First-principles data

## ThSiO4 (I41/amd), (110) surface, 12.6 Å film
DFT (PBEsol) results
conduction band minimum below the vacuum level: 2.78 eV

## GeHfO8SiZr (I-4)
MACE-MPA-0+D3(BJ) (machine-learned potential) results
volume per atom: 10.2 Å³ per atom

## Cs2O (R-3m), (11-20) surface, 6.4 Å film
PBE+D3(BJ) results
remark: doubtful: it includes the strain energy of another functional's geometry
E_surf: 0.25 J/m²

## C2Na2Pt (P-3m1), (11-20) slab, 4.5 Å thin film
SCAN results
remark: doubtful: it includes the strain energy of another functional's geometry
E_surf: 0.48 J/m²